According to HSE06 hybrid DFT, W2O5Cl2 (Fmm2) has a calculated smallest direct gap of 3.38 eV.